DFT results

At the G0W0@r²SCAN level, BeZn3Te4 [P-43m, no. 215] shows a computed difference between the direct and fundamental G0W0 band gaps without excitonic effects of 0.00 eV.